DFT results

[HfCl(OH)2(H2O)4]⁺(aq), pentagonal bipyramid, spin multiplicity 1 / B3LYP-D4/C-PCM with 12 explicit outer waters / average bond distance r(Hf–Cl) 2.541 angstrom / average Hf–OH bond length 2.053 angstrom / average Hf–OH₂ bond length 2.259 angstrom / number of H-bonds donated by the solute to the outer waters 10 / no. of H-bonds accepted from outer H₂O 3